Calculated properties

PET-OMat-S+D3(BJ) (machine-learned potential) gives CsBaSb (P4/nmm) a formation energy of -0.74 eV/atom.